DFT results

Formula & Space group & Functional & Shear modulus G [GPa] & E-modulus [GPa] & expt. \\
\hline
InSbBr6 & C2 & r²SCAN+rVV10 & 8 & 19 & - \\
SmThN₂ & R3̄m & GGA-PBEsol & 98 & 248 & - \\
AsHS₂ & Cc & r2SCAN meta-GGA & 5 & 13 & - \\
Mg₆N₃I₂Br & P3̄m1 & r2SCAN meta-GGA & 47 & 116 & - \\
TeSe₃O & P1 & r²SCAN+rVV10 & 11 & 26 & - \\
Li2NiO2 & P-3m1 & r²SCAN+U & 83 & 206 & - \\
Nd₂MgGe₂ & P4/mbm & r2SCAN meta-GGA & 53 & 126 & - \\
HgP & R3̄m & r2SCAN meta-GGA & 14 & 36 & - \\
Ta₂GeC & P6₃/mmc & r2SCAN meta-GGA & 114 & 293 & - \\
CsHoZnTe₃ & Cmcm & r2SCAN meta-GGA & 13 & 32 & - \\
La2NiGaSn5 & Amm2 & r2SCAN meta-GGA & 39 & 97 & - \\
Cd2ZrO4 & C2/m & r2SCAN meta-GGA & 33 & 89 & - \\
AgMg2InTe4 & Pmn21 & r²SCAN+rVV10 & 13 & 34 & - \\
Mg₂ScO₃ & Immm & r2SCAN meta-GGA & 118 & 285 & - \\
Sc₂TiIr₅B₂ & P4/mbm & r²SCAN+rVV10 & 139 & 354 & - \\
Er₂NiGe & Amm2 & r2SCAN meta-GGA & 44 & 113 & - \\
MnFe₆Ga₃ & P2₁/m & r2SCAN meta-GGA & 54 & 142 & - \\
ErMnAl & Imma & r2SCAN meta-GGA & 55 & 131 & - \\
CsCuO & Cmcm & r²SCAN+U & 7 & 20 & - \\
Ca₃MgO & Pm3̄m & r2SCAN meta-GGA & 25 & 63 & - \\
KAgZrTe₃ & P2₁/m & r²SCAN+rVV10 & 16 & 40 & - \\
LiTiPd₆ & P4/mmm & r2SCAN meta-GGA & 56 & 150 & - \\
Li₄Mn₃O₈ & R3̄m & r²SCAN+U & 61 & 155 & - \\
epsilon-bismuth trioxide & - & r2SCAN meta-GGA & 25 & 59 & Bi2O3 (β (tetragonal)): Young's modulus = 90 GPa (490 nm film on fused quartz, (021) oriented, nanoindentation) \\